Computed values

HfO2 (Pca21, #29), interstitial palladium diffusion, path: the lowest for long-range travel along one line, charge +2 by r²SCAN (remark: a rival form or path lies close; not checked against measurements) -> activation energy for migration under hydrostatic strain, volume change -1.5% 2.220 eV, activation energy for migration under hydrostatic strain, volume change +1.5% 1.990 eV, E_m at -2% biaxial (001) in-plane strain 2.266 eV, E_m at +2% biaxial (001) in-plane strain 1.998 eV, migration barrier E_m, uniaxially stressed along [100] to -1% strain 2.143 eV, migration barrier E_m, uniaxially stressed along [100] to +1% strain 2.076 eV
amorphous InGaZnO4 (a-InGaZnO4), O atom (bonded to 1 In and 2 Ga; to 1 In, 2 Ga and 1 Zn without the defect; 2.96 Å from the defect) at an O vacancy (charge 0; the missing O was bonded to 1 In, 1 Ga and 1 Zn; nearest metals Zn at 1.7 Å, Ga at 1.7 Å, In at 2.5 Å, Ga at 2.6 Å and In at 2.9 Å) by r²SCAN (remark: not checked against measurements; a learned potential made the glass; includes a lasting rearrangement of the glass; with the core hole its sign may differ) -> O 1s binding energy shift in the initial-state approximation, relative to the O mean in the pristine film -0.07 eV, initial-state contribution to the O 1s binding energy shift, referenced to the same atom with no defect present -0.29 eV
amorphous indium gallium oxide with an atomic In:Ga ratio of 1:1, Ga atom (bonded to 4 O; 3.34 Å from the defect) at interstitial H (charge -1; as a hydroxyl; nearest metals In at 2.7 Å, In at 2.7 Å, Ga at 2.9 Å, In at 3.0 Å and In at 3.0 Å) by r²SCAN (remark: not checked against measurements; a learned potential made the glass; metals trap two of the electrons, and in HSE06 such forms are almost never as stable as charge +1; without the cell's charged background, about 0.2 eV higher per unit of positive charge; with the core hole its sign may differ) -> Ga 1s binding energy shift in the initial-state approximation, relative to the Ga mean in the pristine film 0.03 eV, initial-state contribution to the Ga 1s binding energy shift, referenced to the same atom with no defect present 0.10 eV
Co impurity at the hcp Ru (11-21)[1-100] symmetric tilt GB, taking the place of ruthenium atoms, 2.39 solute atoms per square nanometre by LDA + Landauer transport (remark: the same calculation in r2SCAN missed its lab check on pure metals' clean boundaries; what a magnetic solute adds depends strongly on the functional; the functionals differ on the solute's moment; may not be converged; its magnetic state is unsure) -> spin-up channel area-specific resistance 0.857 fΩ m², spin-down RA product 0.847 fΩ m²
bare Cu(111), reaction C2H3O2* + H2O → AcOH + OH* at a full inhibitor layer of acetic acid (bound by AcOH → C2H3O2* + ½ H2; 6.7 per nm²), 1.48 nm² cell by optB88-vdW//r2SCAN+rVV10 (remark: r2SCAN+rVV10 missed its lab check on layers' densities and losses; includes a rearrangement of the surface; other bonds change too) -> transition-state energy relative to the adsorbed state 0.43 eV
amorphous SiO2 with 4.1 OH per nm², C atom (in a molecule with no bond to the surface; bonded to 3 H and Si; one of 3 alike) of intact adsorbed SiMe3(NMe2), coverage 0.69 per nm² by HSE06 ΔSCF on r2SCAN+rVV10 geometries (remark: not checked against measurements; one small patch, and a learned potential made the glass; the surface is metastable, as it has a lower form) -> E_B(C 1s) − E_B(C 1s of C bonded to 3 H and one Si in SiMe3(NMe2) gas) -0.27 eV
gas-phase ion-pair formation e⁻ + GeMe2F → GeMe2⁺ + F⁻ + e⁻ by PBE0-D3(BJ)//ωB97X-D3(BJ) (remark: not checked against measurements) -> reaction threshold energy from thermochemistry at 0 K 8.86 eV
gas-phase reaction between AlCl3 and SiF2 yielding the insertion product Al(SiClF2)Cl2 by ωB97X-D3(BJ) -> Al···Cl distance for the cleaved bond in the product 3.66 angstrom, product Mayer bond order for the broken aluminum–chlorine bond 0.05, length of the newly formed Al–Si bond in the product 2.42 angstrom, Mayer bond order of the product's new aluminum–silicon bond 0.90, length of the newly formed Si–Cl bond in the product 2.04 angstrom, Mayer bond order of the product's new silicon–chlorine bond 1.19
H-covered Si(001)-2×1, band of the bend of GeH bonded to B, Ge and two Si (2 modes per cell) at the reacting site after the step BH3(g) + H* → BH2* + H2(g) (at a surface Ge atom next to Ge), 2.4 nm² cell by r2SCAN+rVV10 (remark: the product may have lower forms) -> harmonic wavenumber of the lowest mode in the band 522 cm-1, highest harmonic frequency in the band 554 cm-1
ScRuGe (P-62m, #189), crystal structure from r2SCAN by r²SCAN -> v_F (Fermi-surface average) 4.58 ×10⁵ m/s
Sn(NMe2)4 adsorbed on bare Mo(110), coverage 0.89 per nm², reacted: split into SnC4H12N2 (on Mo) and 2 × C2H6N (on Mo), 2 Sn-N bonds opened by vdW-DF2 (remark: the same calculation in r2SCAN+rVV10 missed its lab check; other products may be lower) -> adsorption energy with surface reaction, referenced to the gas-phase molecule (exothermic negative) -4.60 eV
single Li atom on S-deficient freestanding monolayer 1H-NbS2, one S atom removed from the top surface by RPBE on rev-vdW-DF2 geometries (remark: the same calculation in r2SCAN+rVV10 missed its lab check) -> depth of the deepest binding site below the free-atom energy (positive if bound) 3.24 eV, relative energy of the permeation transition state (reference: isolated atom) -0.18 eV, ΔE_min (ref. adatom on pristine sheet) 0.19 eV, E_TS for penetration vs. adatom on the pristine sheet 3.25 eV
bixbyite In2O3 (Ia-3), Al on In's site, on the In site with 6 O neighbours at a mean 2.18 Å, net spin 1 μB at charge +1 and 0 μB at charge 0, in a metastable form at charge +1 by DD-r2SCAN (remark: from an extrapolated curve; such values missed their lab check) -> energy released on relaxing charge state +1 from the equilibrium geometry of charge state 0 to its own 0.98 eV, electron–phonon coupling strength (Huang–Rhys factor) in charge state +1, from the geometry of charge state 0 30
the gas-phase ion-pair formation e⁻ + InMeF → InF⁻ + CH3⁺ + e⁻ by ωB97M-V//ωB97X-D3(BJ) (remark: not checked against measurements) -> reaction threshold energy from thermochemistry at 0 K 10.06 eV
elementary step CHNH* + * → CH* + NH* on Co(0001) by optB88-vdW//rev-vdW-DF2 (remark: the same calculation in rev-vdW-DF2 missed its lab check; the saddle has no imaginary mode on a rigid slab) -> energy barrier for the surface reaction from the adsorbed initial state 0.79 eV
gas-phase dissociation NiPr⁺ (rearranged) → CH3CHN + CH3⁺, parent molecule: isopropylnitrene by ωB97M-V//ωB97X-D3(BJ) (remark: not checked against measurements) -> ΔE of dissociation at 0 K 4.21 eV
the aqueous reaction H2O + Ge(SiH3)(OSiH3)3 → Ge(OH)(OSiH3)3 + SiH4, undissociated molecules at 1 mol/L in pure water, no explicit solvent by r2SCAN-D4/SMD//B3LYP-D4 (remark: checked against only a few measurements) -> Gibbs free energy of reaction at 25 °C -21.6 kJ/mol
4-formula-unit perovskite SrTiO3 cell containing 1 Mg and 1 W in place of Ti atoms, most stable configuration found, fully relaxed, P-1 symmetry, pseudocubic a ≤ b ≤ c by PBEsol (remark: the same calculation in PBEsol on the r2SCAN+rVV10 structure missed its lab check) -> ε_∞ along a 5.36, high-frequency dielectric constant along b 5.36, clamped-ion dielectric constant in the c direction 5.30
Si2H6 on the wurtzite ZnO(10-10) facet, hydroxylated with 3.0 terminal and 3.0 bridging OH per nm² and carrying 3.0 H2O per nm², coverage 0.75 per nm², reacted: split into SiH3 (on O) and SiOH4 (with OH from the surface, unbound), 1 Si-Si bond opened by rev-vdW-DF2//r2SCAN+rVV10 (remark: not checked against measurements; electrons probably enter the slab's conduction band, so it's sensitive to the cell and method; other products may be lower) -> adsorption energy with surface reaction, referenced to the gas-phase molecule (exothermic negative) -0.37 eV
amorphous 1:1:4 indium-gallium-zinc oxide, Ga atom (neighbours O at 1.83, 1.85, 1.86 and 1.87 Å; nearest metal Ga at 2.99 Å), quenched, defect-free, sample ID 3 by HSE06 ΔSCF on r2SCAN geometries (remark: not checked against measurements; a learned potential made the glass) -> ΔE_B(Ga 2p) with respect to the pristine-film Ga average -0.04 eV
the gas-phase reaction Si(NMe2)3(NEt2) → Si(NMe2)2(NEt2) + NMe2 by a collision-limit estimate on CCSD(T)//PBE0-D3(BJ) (remark: not checked against measurements) -> upper bound on log10(k∞/s⁻¹) at 200 °C -24.7, upper bound on log10(k∞/s⁻¹) at 300 °C -16.8, upper bound on log10(k∞/s⁻¹) at 400 °C -11.3
the reaction SiHCl* → SiH* + Cl* on Rh(111) by rev-vdW-DF2 -> d(Si–Cl) at the transition state for the bond being cleaved 2.65 angstrom, magnitude of the TS imaginary frequency with the slab atoms held fixed 59 cm-1, net Bader charge of the adsorbate at the transition state 0.50 e, ΔZPE‡ (forward) -0.02 eV
Si wet-etch reaction in which two HF molecules cleave the Si-Si bond of the model cluster Si(SiH3)(OH)2-SiH3 in water, 1 M pre-complexed etchant, +3 explicit H2O, associative route by LC-ωPBE-D3(BJ)/SMD//B3LYP-D4 (remark: this method missed its lab check; the change with temperature is unreliable) -> per-bond log10 TST rate (rate in s⁻¹) for 1 M preassociated etchant at T = 80 °C -2.7
gaseous TaF3Cl2 by PBE0-D3(BJ) -> magnitude of the dipole moment 0.64 D, HOMO eigenvalue -10.24 eV, calculated HOMO-LUMO energy gap 7.31 eV, E_ZPVE 24.4 kJ/mol, S° at T = 298 K 380 J/(mol K), harmonic frequency of the strongest IR band 659 cm-1
4H-SiC, B_C–C_i pair, 4H polytype, charge 0, spin 1/2, on the quasi-cubic site of C, about Cs symmetry, nucleus: Si with 4 C at 1.91 to 1.94 Å, 2.49 Å from the atom with the most spin by HSE06 (remark: this charge is never the stable one) -> net spin within the atom's Voronoi cell 0.033 electrons, integrated s spin density inside the atomic PAW sphere -0.001 electrons, N_p↑ − N_p↓ in the atom's PAW sphere 0.004 electrons, d-orbital spin population in the atom's PAW sphere 0.009 electrons
amorphous Al2O3 with 7.2 OH per nm², surface Al atom (bonded to 5 O, and to O of the adsorbate; 1.9 Å below the adsorbate-free surface's top heavy atom) beside intact adsorbed MeSO3H, coverage 0.90 per nm² by PBEsol ΔSCF on r2SCAN+rVV10 geometries (remark: its lab check passed, but had no case like this; one small patch, and a learned potential made the glass; the surface is metastable, as it has a lower form; at best metastable, as a reacted form is lower) -> binding energy offset of the aluminum 2p3/2 photoemission peak from the substrate's own peak 0.87 eV
dissociative ionization of gas-phase SiHClBr by electron impact to give SiHBr⁺ + Cl + 2e⁻ by ωB97M-V//ωB97X-D3(BJ) (remark: not checked against measurements) -> reaction threshold energy from thermochemistry at 0 K 12.24 eV
8-formula-unit BaTiO3 perovskite supercell with 1 Sn substituted for Ti, fully relaxed, space group R3m, pseudocubic a ≤ b ≤ c, single-domain response at constant strain, 0 K by PBEsol (remark: the same calculation in r2SCAN+rVV10 missed its lab check; the cell is polar, so this may be a frozen ferroelectric's response) -> lowest principal static dielectric constant 31.3, second-largest eigenvalue of the total (electronic + ionic) dielectric tensor 50.3, static relative permittivity ε_r (maximum principal value) 50.3
Rh at an Ti site in a-Ti42Si8N50, averaged over sites by RPBE on r2SCAN geometries (remark: not checked against measurements; a learned potential made the glass) -> formation energy of the substitutional atom, bulk Rh and Ti references 2.40 eV
NiAl (Pm-3m, #221), silicon diffusion by exchange with a vacancy, substituting for Al, as a complex with a vacant Al site by r²SCAN (remark: not checked against measurements; an upper bound; activation energies built on it missed their lab check) -> activation energy for migration in three dimensions 2.03 eV, E_saddle,max (solute hops) − E_min (solute–vacancy pair) 1.94 eV
polar orthorhombic (Pca21) HfO2 with La on 6.25% of the cation sites, Sc on 6.25% of the cation sites and compensating vacancies on 3.12% of the O sites, stress-free, one quasi-random Hf28La2Sc2O62 cell, uniform polarization reversal through the tetragonal structure by r2SCAN+rVV10 (remark: not checked against measurements; the tetragonal structure is no minimum here, so the path may pass by others) -> transition-state energy for polarization switching, relative to the initial polar state 74.8 meV per formula unit, energy of the polarization-reversed state with respect to the starting state, for a fixed dopant arrangement 45.0 meV per formula unit, ½ΔP on switching, c-axis component 44.7 μC cm⁻²
loss of H⁺ and H2O from [Zn(OH)(H2O)5]⁺ to give [Zn(OH)2(H2O)3] in water by LC-ωPBE-D3(BJ)/SMD//B3LYP-D4 with no outer waters and a literature proton hydration energy (remark: the same calculation in ωB97M-V/SMD missed its lab check; the method's mean absolute error on like measurements is 4.1 log units) -> acid dissociation constant (pKa) at 25 °C 8.8